At the r2SCAN meta-GGA level, TiMn2AlC2 (P63/mmc) shows an elastic stiffness constant C12 of 85.8 GPa.

At the r2SCAN meta-GGA level, Hf8C2O (C2/m) shows an elastic stiffness constant C46 of 0.1 GPa.

At the r2SCAN meta-GGA level, Nb6PtSb (Pm-3) shows an elastic stiffness constant C44 of 55.7 GPa.

According to r2SCAN meta-GGA, Ti4Mn2Ga5 (P2/m) has an elastic stiffness constant C46 of -0.8 GPa.

According to r2SCAN+rVV10, AgGe3Te4 (Pm) has an elastic stiffness constant C44 of 7.6 GPa and an elastic stiffness constant C15 of -6.5 GPa.

According to r2SCAN meta-GGA, La2MgIr4Sn3 (P-4m2) has an elastic stiffness constant C44 of 20.0 GPa.

At the r2SCAN+U level, Y2CoFeO6 (C2/m) shows an elastic stiffness constant C46 of -13.2 GPa.

According to r2SCAN meta-GGA, TiV5C4 (C2/m) has an elastic stiffness constant C25 of 3.8 GPa.

At the r2SCAN meta-GGA level, CrCo (Pm-3m) shows an elastic stiffness constant C11 of 347 GPa, an elastic stiffness constant C12 of 176 GPa and an elastic stiffness constant C44 of 179 GPa.

At the r2SCAN+rVV10 level, La3Y2Se6 (R-3m) shows an elastic stiffness constant C44 of 14.8 GPa and an elastic stiffness constant C14 of -6.2 GPa.

According to r2SCAN meta-GGA, Hf2ZrSb (Cmcm) has an elastic stiffness constant C44 of 16.4 GPa.

At the r2SCAN meta-GGA level, V2Te3 (P-1) shows an elastic stiffness constant C14 of 1.5 GPa.

According to r2SCAN meta-GGA, Hf2Cr3Fe (C2/m) has an elastic stiffness constant C15 of -7.1 GPa and an elastic stiffness constant C25 of -9.9 GPa.

At the r2SCAN+U level, CaBiMn2O6 (Pmn21) shows an elastic stiffness constant C44 of 41.6 GPa.

At the r2SCAN meta-GGA level, TiNb3 (Fm-3m) shows an elastic stiffness constant C44 of 13.0 GPa.

At the r2SCAN meta-GGA level, Sr2PdAu3Ge4 (P-4m2) shows an elastic stiffness constant C44 of 15.0 GPa.